Computed values

hexagonal FeMg6Ge2 (iron magnesium germanide) (space group P-62m, #189); r2SCAN (remark: doubtful: the run may have ended in a false, metastable or unconverged electronic or spin state); net magnetic moment: 0.23 μB/atom